Computed values

Within r2SCAN+rVV10, Ag1 Li3 S2 (space group #72) is found to have a rigidity modulus of 23 GPa and a Young's modulus of 59 GPa.
the (001) Ba3 Ge2 Si2 surface (space group #71) was studied in DFT-r2SCAN, where its surface energy σ equals 0.29 J m⁻².